1. LiMgVO4 (space group I-4, tetragonal): r2SCAN+D3 E_form -2.64 eV/atom